Computed values

Mg16S15Br (I-43m), (321) surface
functional: r2SCAN
remark: perhaps lowered by a distortion
γ<sub>surf</sub>: 0.66 J/m2

NiTeO4 (P21/c), (11-1) surface
functional: r²SCAN+U+rVV10
γ<sub>surf</sub>: 1.29 J/m2

α-MnAs, (20-21) facet
functional: r2SCAN
γ<sub>surf</sub>: 1.19 J/m2

Ca3Bi2Se6 (R-3m), (0001) surface
functional: r²SCAN+rVV10
γ<sub>surf</sub>: 0.14 J/m2

AlLiGeTe<sub>4</sub> (I-4), (100) facet
functional: r²SCAN+rVV10
γ<sub>surf</sub>: 0.47 J/m2

Cd<sub>3</sub>MgS<sub>4</sub> (P-4m2), (201) facet
functional: r2SCAN
remark: may be polar
γ<sub>surf</sub>: 0.63 J/m2

Ga<sub>2</sub>La<sub>13</sub> (P-1), (212) facet
functional: r2SCAN
γ<sub>surf</sub>: 0.76 J/m2

Zr4SiC2 (Cmcm), (130) surface
functional: r2SCAN
γ<sub>surf</sub>: 1.75 J/m2

Fe<sub>7</sub>Mn<sub>6</sub> (R-3m), (02-21) facet
functional: r2SCAN
γ<sub>surf</sub>: 2.17 J/m2

K<sub>2</sub>B<sub>2</sub>Se<sub>7</sub> (C2/c), (010) facet
functional: r2SCAN
γ<sub>surf</sub>: 0.18 J/m2

MnV<sub>6</sub>Si (Pm-3), (221) facet
functional: r2SCAN
γ<sub>surf</sub>: 2.77 J/m2

Ga<sub>7</sub>InN<sub>8</sub> (Cm), (021) facet
functional: r²SCAN+rVV10
γ<sub>surf</sub>: 1.96 J/m2

Heusler InNi<sub>2</sub>Sc, (221) facet, nonmagnetic calculation
functional: r2SCAN
γ<sub>surf</sub>: 1.65 J/m2

Zn<sub>2</sub>Ge<sub>2</sub>SbAs<sub>3</sub> (C2), (40-1) facet
functional: r²SCAN+rVV10
γ<sub>surf</sub>: 0.82 J/m2

Zr2IrGa8 (P4/mmm), (100) surface
functional: r2SCAN
γ<sub>surf</sub>: 1.07 J/m2

HfZnN<sub>2</sub> (Pna2<sub>1</sub>), (120) facet
functional: r2SCAN
γ<sub>surf</sub>: 1.83 J/m2

CsAgSe4 (P212121), (013) surface
functional: r²SCAN+rVV10
γ<sub>surf</sub>: 0.30 J/m2

Sb<sub>2</sub>TeS<sub>5</sub> (Cmcm), (130) facet
functional: r²SCAN+D4
remark: perhaps lowered by a distortion
γ<sub>surf</sub>: 0.14 J/m2

L12 Pd<sub>3</sub>V, (211) facet
functional: r2SCAN
γ<sub>surf</sub>: 1.83 J/m2

Ag<sub>2</sub>MgCa<sub>6</sub> (Immm), (110) facet
functional: r2SCAN
remark: perhaps lowered by a distortion
γ<sub>surf</sub>: 0.61 J/m2

Ti4SiC2 (Cmcm), (130) surface
functional: r²SCAN+rVV10
γ<sub>surf</sub>: 2.21 J/m2

AlNi<sub>2</sub>CoSi<sub>5</sub> (C2/c), (100) facet, nonmagnetic calculation
functional: r2SCAN
γ<sub>surf</sub>: 1.69 J/m2

Fe<sub>3</sub>Y (P6<sub>3</sub>/mmc), (10-10) facet
functional: r2SCAN
γ<sub>surf</sub>: 1.59 J/m2

Zn<sub>16</sub>Cu<sub>7</sub>Hf<sub>6</sub> (Fm-3m), (100) facet
functional: r2SCAN
γ<sub>surf</sub>: 1.65 J/m2

InZr<sub>2</sub>N (P6<sub>3</sub>/mmc), (20-21) facet
functional: r²SCAN+rVV10
γ<sub>surf</sub>: 1.81 J/m2

In<sub>2</sub>Co (Fddd), (111) facet
functional: r²SCAN+rVV10
γ<sub>surf</sub>: 0.96 J/m2

Sc3GaN (Pm-3m), (210) surface
functional: r²SCAN+rVV10
γ<sub>surf</sub>: 2.10 J/m2

RhNb<sub>8</sub> (R-3), (11-20) facet
functional: r2SCAN
γ<sub>surf</sub>: 2.57 J/m2

Ta<sub>4</sub>Ba<sub>3</sub>O<sub>12</sub> (Im-3m), (100) facet
functional: r2SCAN
γ<sub>surf</sub>: 1.15 J/m2

Pt<sub>2</sub>Si (I4/mmm), (101) facet
functional: r2SCAN
γ<sub>surf</sub>: 1.41 J/m2

Al<sub>2</sub>FeVHf<sub>2</sub> (Cmcm), (110) facet
functional: r2SCAN
γ<sub>surf</sub>: 1.93 J/m2

Ru<sub>3</sub>Sr<sub>2</sub>O<sub>8</sub> (C2/m), (100) facet
functional: r2SCAN
γ<sub>surf</sub>: 0.90 J/m2